DFT results

baddeleyite (zirconia), Y–N complex (Y_Zr–N_O), charge +1, spin 1/2, on the O site with 3 Zr at a mean 2.09 Å, about C1 symmetry, nucleus: O with 1 N at 1.38 Å and 3 Zr at 2.29 to 2.32 Å, 1.38 Å from the atom with the most spin | r2SCAN on HSE06 geometries | quadrupole coupling eQVzz/h of ¹⁷O -11.6 MHz | net spin on the atom (in its Voronoi cell) 0.128 electrons
second transition state in the aqueous cleavage of the Y-O bond of Y(OH)2(H2O)-OSi(OH)3 (a cluster model of a silicate of Y) by HF with H3O⁺, 3 further explicit waters, etchant at 1 mol/L, its parts already together, a path on which the metal first binds the new group; at this point: Y-O breaks | ωB97M-V/SMD//B3LYP-D4 | Y-O Wiberg bond order (bond to the leaving group) 0.11 | intrinsic atomic orbital charge on the central Y 1.48 e | intrinsic atomic orbital charge on the leaving O -1.05 e